First-principles data

- Σ5 (310)[001] symmetric tilt grain boundary in CsCl-type NiAl, uniaxial tensile strain along the GB normal, no Poisson contraction, 0 K, 112-site bicrystal, narrowest width 5.7 Å, GB separation 13 Å, cutoff energy 450 eV: DFT-r2SCAN mean lateral stress at the highest normal stress, tension positive 15.2 GPa, boundary shear stress at the highest normal stress 0.0 GPa